m-ZrO2, Cu replacing Zr (Cu(Zr)), charge +2, spin 3/2, about C1 symmetry, nucleus: Zr with 7 O at 2.04 to 2.36 Å, 2.36 Å from the atom with the most spin
functional: DD-PBE0 on HSE06 geometries
remark: hardly checked against measurements for such a metal; a lower, rearranged state exists; the ground state is unsure; the isotropic part lacks core polarization
Zr-91 spin-dipolar hyperfine constant A_dip (A∥ = A_iso + 2A_dip): -0.19 MHz